| crystal | symmetry | system | method | remark | orientationally averaged effective hole mass (harmonic average) [m_0] |
|---|---|---|---|---|---|
| YGaAl2N4 | Pmm2, #25 | - | DFT-r2SCAN | doubtful | 0.490 |
| Na4LiF5 | R-3m, #166 | - | DFT-PBEsol | doubtful | 8.204 |
| W5S6Se4 | Cm, #8 | - | DFT (LDA) | - | 0.741 |
| Ge5SiP6 | Cm, #8 | under uniaxial strain of +2.4% in the [100] direction, other dimensions fixed | PBE+D3(BJ) | doubtful: the gap is so narrow that the bands may be inverted | 0.281 |